Compound & Symmetry & Theory & Remark & ΔE relative to the R-3m ordered structure (29% unlike pairs) [meV/atom] \\
\hline
Pb$_7$S$_4$Se$_3$ & R3m & hybrid DFT (HSE06) & doubtful: it includes the strain energy of another functional's geometry & -0.019 \\